Computed values

Crystal & Case & Method & Lowest Hirshfeld spin population on a single Cl atom & Maximum Hirshfeld atomic spin population for Cl \\
\hline
gaseous WF2Cl3⁻ & triplet, anion of: trichlorodifluorotungsten & ωB97X-D3(BJ) & 0.07 & 0.11 \\
gaseous Si(CH2tBu)Cl3⁻ & doublet, anion of: trichloro(neopentyl)silane & ωB97X-D3(BJ) & 0.04 & 0.17 \\
gaseous HfCpCl3⁻ & doublet, anion of: trichloro(cyclopentadienyl)hafnium & ωB97X-D3(BJ) & 0.02 & 0.06 \\
gaseous ReO2Cl3⁺ & doublet, cation of: trichlorodioxorhenium & ωB97X-D3(BJ) & 0.00 & 0.52 \\